Calculated properties

hexagonal La2O3, Y at the La position paired with the O vacancy, charge +1, spin 1/2, on the O site with 6 La at a mean 2.73 Å, about Cs symmetry, nucleus: La with 6 O at 2.30 to 2.70 Å, 4.11 Å from the atom with the most spin | PBEsol on HSE06 geometries | spin-up minus spin-down electron count in the atom's Voronoi cell 0.117 electrons
4H-SiC, vanadium at the Si position paired with a C self-interstitial, 4H polytype, charge +2, spin 1/2, on the quasi-cubic site of Si, about Cs symmetry, nucleus: Si with 4 C at 1.86 to 1.92 Å, 3.55 Å from the atom with the most spin, mean of 2 alike | HSE06 | spin-up minus spin-down electron count in the atom's Voronoi cell 0.031 electrons | integrated s spin density inside the atomic PAW sphere 0.006 electrons | p-orbital spin population in the atom's PAW sphere 0.017 electrons | d-orbital spin population in the atom's PAW sphere 0.004 electrons
Si, Ge on a lattice site paired with Se on a lattice site, charge +1, spin 1/2, about C3v symmetry, nucleus: Ge with 3 Si at 2.37 to 2.38 Å and 1 Se at 2.66 Å, part of the defect and with the most spin | DD-PBE0 on HSE06 geometries (remark: probably depends on the cell's size) | spin-up minus spin-down electron count in the atom's Voronoi cell 0.126 electrons
zinc-blende InP (space group F-43m), N on P's site next to P on In's site, charge +1, spin 1/2, about C3v symmetry, nucleus: P with 1 P at 2.26 Å and 3 In at 2.61 to 2.65 Å, 4.57 Å from the atom with the most spin, mean of 3 alike | DD-PBE0 on HSE06 geometries (remark: this charge is never the stable one) | spin-up minus spin-down electron count in the atom's Voronoi cell 0.014 electrons
ferroelectric orthorhombic HfO2, La at the Hf position paired with Ta at the Hf position, charge -3, spin 1/2, about C1 symmetry, nucleus: Ta with 6 O at 2.00 to 2.39 Å and 1 Hf at 2.93 Å, part of the defect and with the most spin | DD-PBE0 on HSE06 geometries (remark: the electron may be partly the host's own) | spin-up minus spin-down electron count in the atom's Voronoi cell 0.555 electrons
Ge, Mg on a lattice site, at the measured lattice, charge -1, spin 1/2, about Cs symmetry, nucleus: Ge with 4 Ge at 2.45 Å, 3.88 Å from the atom with the most spin, mean of 2 alike | HSE06 (remark: not fully relaxed; probably depends on the cell's size; sensitive to the k-mesh) | spin-up minus spin-down electron count in the atom's Voronoi cell 0.034 electrons | integrated s spin density inside the atomic PAW sphere 0.001 electrons | p-orbital spin population in the atom's PAW sphere 0.021 electrons | d-orbital spin population in the atom's PAW sphere 0.001 electrons
alpha-quartz SiO2, Hf at the Si position paired with S at the O position, charge -1, spin 1/2, about C1 symmetry, nucleus: Si with 3 O at 1.64 to 1.66 Å and 1 S at 2.06 Å, 3.03 Å from the atom with the most spin | DD-PBE0 on HSE06 geometries (remark: this charge is never the stable one) | spin-up minus spin-down electron count in the atom's Voronoi cell 0.198 electrons
zinc-blende GaAs (space group F-43m), Ga on As's site next to a vacancy of As, charge 0, spin 1/2, about C1 symmetry, nucleus: Ga with 4 Ga at 2.41 to 2.58 Å, part of the defect and with the most spin | PBEsol on HSE06 geometries | spin-up minus spin-down electron count in the atom's Voronoi cell 0.191 electrons
HfZrO4 (space group Pc), N on O's site next to W on Hf's site, polar orthorhombic phase, Hf and Zr in alternate (001) planes, charge -1, spin 1, on the O site with 2 Hf and 2 Zr at a mean 2.19 Å, about C1 symmetry, nucleus: Zr with 7 O at 2.04 to 2.25 Å, 3.44 Å from the atom with the most spin | DD-PBE0 on HSE06 geometries | spin-up minus spin-down electron count in the atom's Voronoi cell 0.005 electrons
monoclinic ZrO2 (space group P21/c, No. 14), Y at the Zr position paired with Y at the Zr position, charge -1, spin 1/2, about C1 symmetry, nucleus: Y with 7 O at 2.18 to 2.34 Å, part of the defect, 2.34 Å from the atom with the most spin | DD-PBE0 on HSE06 geometries (remark: this charge is never the stable one) | spin-up minus spin-down electron count in the atom's Voronoi cell -0.006 electrons
zircon-type HfSiO4, F at the O position paired with La at the Hf position, charge -1, spin 1/2, about Cs symmetry, nucleus: Si with 4 O at 1.64 to 1.68 Å, 2.87 Å from the atom with the most spin | DD-PBE0 on HSE06 geometries (remark: this charge is never the stable one) | spin-up minus spin-down electron count in the atom's Voronoi cell 0.123 electrons
diamond (C), Pd on a lattice site, charge +1, spin 1/2, about C3v symmetry, nucleus: C with 4 C at 1.49 to 1.56 Å and 1 Pd at 2.51 Å, 1.49 Å from the atom with the most spin, mean of 3 alike | r2SCAN on HSE06 geometries | spin-up minus spin-down electron count in the atom's Voronoi cell -0.003 electrons
Si2N2O (space group Cmc21), F on O's site next to N on O's site, charge +1, spin 1/2, about Cs symmetry, nucleus: Si with 3 N at 1.68 Å and 1 F at 1.78 Å, 3.17 Å from the atom with the most spin, mean of 2 alike | r2SCAN on HSE06 geometries | spin-up minus spin-down electron count in the atom's Voronoi cell 0.001 electrons
zircon-type ZrSiO4, F at the O position paired with Y at the Zr position, charge +1, spin 1/2, about C1 symmetry, nucleus: F with 1 Si at 1.66 Å, 1 Y at 2.34 Å and 1 Zr at 2.57 Å, part of the defect, 3.02 Å from the atom with the most spin | HSE06 | spin-up minus spin-down electron count in the atom's Voronoi cell 0.001 electrons | p-orbital spin population in the atom's PAW sphere 0.001 electrons
C-type Y2O3, Al at the Y position, charge +1, spin 1/2, on the Y site with 6 O at a mean 2.28 Å, about C1 symmetry, nucleus: Y with 6 O at 2.23 to 2.39 Å, 2.23 Å from the atom with the most spin | HSE06 | spin-up minus spin-down electron count in the atom's Voronoi cell -0.014 electrons | integrated s spin density inside the atomic PAW sphere -0.002 electrons | p-orbital spin population in the atom's PAW sphere -0.008 electrons | d-orbital spin population in the atom's PAW sphere -0.016 electrons
GaN, P at the N position paired with P at the N position, charge +1, spin 1/2, about Cs symmetry, nucleus: Ga with 2 N at 1.87 Å and 2 P at 2.23 Å, 2.23 Å from the atom with the most spin | PBEsol on HSE06 geometries (remark: this charge is never the stable one) | spin-up minus spin-down electron count in the atom's Voronoi cell 0.045 electrons